Calculated properties

Crystal; Space group; System; Method; Remark; Overall reaction energy per atom removed [eV]
sixfold-coordinated site on GaF3(01-12); -; reaction Ga* + 3 F* + HBr(g) → Ga vacancy + GaF2Br(g) + HF(g) at a top Ga atom (originally bonded to 6 F), 2.01 nm² supercell; RPBE//r2SCAN+rVV10; r2SCAN+rVV10 missed its lab check on which materials etch; 1.51
α-AlF3(01-12) at the pentacoordinated surface site; -; reaction Al* + 3 F* + 2 Htfac(g) → Al vacancy + AlF(tfac)2(g) + 2 HF(g) (tfac = trifluoroacetylacetonate) at a top Al atom (originally bonded to 5 F), 1.92 nm² supercell; RPBE//r2SCAN+rVV10; r2SCAN+rVV10 missed its lab check on which materials etch; 2.79
bulk solid phase of Al2O3; R-3c; etch reaction 1/2 Al2O3(s) + 3 HCl(g) + 2 NMe3(g) → AlCl3(NMe3)2(g) + 1.5 H2O(g); RPBE//r2SCAN+rVV10; only r2SCAN+rVV10 has a lab check's verdict; -0.85
bulk solid phase of LaCl3; P63/m; etch reaction LaCl3(s) + H(Me2amd)(g) → LaCl2(Me2amd)(g) + HCl(g) (Me2amd = N,N'-dimethylacetamidinate); ωB97M-V//r2SCAN+rVV10; only r2SCAN+rVV10 has a lab check's verdict; 3.91
HfF4(100) with one added HfF4 unit; -; reaction Hf* + 4 F* + Ga(NMe2)3(g) → HfF3(NMe2)(g) + GaF(NMe2)2(g) at the added Hf atom (originally bonded to 6 F), 1.52 nm² cell; r2SCAN+rVV10; this method missed its lab check on which materials etch; 2.48
fluorinated (110) face of rutile-phase SnO2 carrying 9.3 fluorine atoms per square nanometer; -; reaction Sn* + 4 F* + N2H4(g) → Sn vacancy + SnF4(N2H4)(g) at a top Sn atom (originally bonded to 5 O and 1 F), 1.29 nm² supercell; ωB97M-V//r2SCAN+rVV10; "not checked against measurements; sensitive to the slab's thickness"; 4.65
SrF2(111); -; reaction Sr* + 2 F* + 2 CH3COOH(g) → Sr vacancy + Sr(CH3COO)2(g) + 2 HF(g) at a top Sr atom (originally bonded to 7 F), 1.29 nm² cell; r2SCAN+rVV10; this method missed its lab check on which materials etch; 6.05
HfF4(100); -; reaction Hf* + 4 F* + 2 H2O(g) → Hf vacancy + HfF2(OH)2(g) + 2 HF(g) at a top Hf atom (originally bonded to 6 F), 1.52 nm² cell; RPBE//r2SCAN+rVV10; r2SCAN+rVV10 missed its lab check on which materials etch; 1.92